Calculated properties

Within HSE06-D3(BJ)//r2SCAN+rVV10, the etch step (*N)2SiF2 + HF(g) + HF(g) → (*N)SiF3 + *NH + HF(g) (HF breaking the Si-N back bond, with a second HF as the proton's relay; once the site has reacted with 1 HF) on a-Si3N4 (NH2 areal density = 4.3 nm⁻², NH areal density = 4.3 nm⁻²) (attack on the 1.73 Å bond of the Si with pre-reaction bonds to F (1.59, 1.61 Å) and N (1.73, 1.75 Å), in a cell of 1.16 nm²) (remark: not checked against measurements; a proton is already shared or passed in the adsorbed state; one patch of a glass that a learned potential made; one site of one small amorphous model; the surface is metastable, as it has a lower form) is found to have a ΔE_ads of the co-adsorbed reactant pair (negative if favorable) of -1.55 eV.